Within Boltzmann equation in r²SCAN+U+rVV10, MgNiF6 [R-3] (temperature: 300, grain: 20) is found to have a mean lattice thermal conductivity at 300 K by the Boltzmann equation in r2SCAN+U of 11.40 W/(m K), a lattice thermal conductivity in its worst direction at 300 K by the Boltzmann equation in r2SCAN+U of 10.13 W/(m K), a ratio of the best direction's lattice thermal conductivity to the worst's at 300 K by the Boltzmann equation in r2SCAN+U of 1.37, a mean width of the phonons, as a share of their frequency, at 300 K by the Boltzmann equation in r2SCAN+U of 1.76 %, a share of the lattice thermal conductivity that is tunnelling between modes at 300 K by the Boltzmann equation in r2SCAN+U of 3.13 % and a mean lattice thermal conductivity in r2SCAN+U with dispersion forces at 300 K in grains of 20 nm of 4.75 W/(m K). Within Boltzmann equation in r²SCAN+U, ScVO3 [Ibca, no. 73] (temperature: 300) (remark: without scattering by spins) is found to have a mean lattice thermal conductivity at 300 K by the Boltzmann equation in r2SCAN+U of 16.30 W/(m K), a lattice thermal conductivity in r2SCAN+U at 300 K in the worst direction of 15.22 W/(m K) and a ratio of the lattice thermal conductivity in r2SCAN+U at 300 K in the best direction to that in the worst of 1.11. Fe2WO6 [P42/mnm] (temperature: 300) was studied in Boltzmann equation in r²SCAN+U (remark: without scattering by spins), where its mean lattice thermal conductivity at 300 K by the Boltzmann equation in r2SCAN+U equals 7.19 W/(m K), its lattice thermal conductivity in r2SCAN+U at 300 K in the worst direction equals 6.74 W/(m K) and its ratio of the lattice thermal conductivity in r2SCAN+U at 300 K in the best direction to that in the worst equals 1.1. Within Boltzmann equation in r²SCAN+U, Li4Ni3Ti3Sb2O16 [C2, no. 5] (temperature: 300, grain: 50) (remark: without scattering by spins) is found to have a mean lattice thermal conductivity at 300 K by the Boltzmann equation in r2SCAN+U of 6.90 W/(m K), a lattice thermal conductivity in its worst direction at 300 K by the Boltzmann equation in r2SCAN+U of 5.10 W/(m K), a ratio of the best direction's lattice thermal conductivity to the worst's at 300 K by the Boltzmann equation in r2SCAN+U of 1.67 and a mean lattice thermal conductivity in r2SCAN+U at 300 K in grains of 50 nm of 3.7 W/(m K). MnVO4 [Cmcm] (temperature: 300, grain: 50) was studied in Boltzmann equation in r²SCAN+U+rVV10 (remark: without scattering by spins), where its mean lattice thermal conductivity at 300 K by the Boltzmann equation in r2SCAN+U equals 6.77 W/(m K), its lattice thermal conductivity in its worst direction at 300 K by the Boltzmann equation in r2SCAN+U equals 5.44 W/(m K), its ratio of the best direction's lattice thermal conductivity to the worst's at 300 K by the Boltzmann equation in r2SCAN+U equals 1.37 and its mean lattice thermal conductivity in r2SCAN+U with dispersion forces at 300 K in grains of 50 nm equals 4.5 W/(m K). ZnNiGe2O6 [R3, no. 146] (temperature: 300) was studied in Boltzmann equation in r²SCAN+U (remark: without scattering by spins), where its mean lattice thermal conductivity at 300 K by the Boltzmann equation in r2SCAN+U equals 11.45 W/(m K), its lattice thermal conductivity in its worst direction at 300 K by the Boltzmann equation in r2SCAN+U equals 9.84 W/(m K) and its ratio of the best direction's lattice thermal conductivity to the worst's at 300 K by the Boltzmann equation in r2SCAN+U equals 1.24. Within Boltzmann equation in r²SCAN+U, Li2FeSiO4 [Pmn21] (temperature: 300) (remark: without scattering by spins) is found to have a mean lattice thermal conductivity at 300 K by the Boltzmann equation in r2SCAN+U of 10.04 W/(m K), a lattice thermal conductivity in its worst direction at 300 K by the Boltzmann equation in r2SCAN+U of 7.12 W/(m K) and a ratio of the best direction's lattice thermal conductivity to the worst's at 300 K by the Boltzmann equation in r2SCAN+U of 1.99. Within Boltzmann equation in r²SCAN+U, Ni2GeO4 [Fd-3m] (temperature: 300, grain: 1) (remark: without scattering by spins) is found to have a mean lattice thermal conductivity at 300 K by the Boltzmann equation in r2SCAN+U of 37.10 W/(m K), a lattice thermal conductivity in its worst direction at 300 K by the Boltzmann equation in r2SCAN+U of 37.10 W/(m K), a ratio of the best direction's lattice thermal conductivity to the worst's at 300 K by the Boltzmann equation in r2SCAN+U of 1.00 and a mean lattice thermal conductivity in grains of 1 nm at 300 K by the Boltzmann equation in r2SCAN+U of 1.65 W/(m K). Within Boltzmann equation in r²SCAN+U, Ca2TaMoO6 [P21/c, no. 14] (temperature: 300, grain: 20) (remark: without scattering by spins) is found to have a mean lattice thermal conductivity at 300 K by the Boltzmann equation in r2SCAN+U of 6.22 W/(m K), a lattice thermal conductivity in its worst direction at 300 K by the Boltzmann equation in r2SCAN+U of 5.93 W/(m K), a ratio of the best direction's lattice thermal conductivity to the worst's at 300 K by the Boltzmann equation in r2SCAN+U of 1.11 and a mean lattice thermal conductivity in r2SCAN+U at 300 K in grains of 20 nm of 2.85 W/(m K).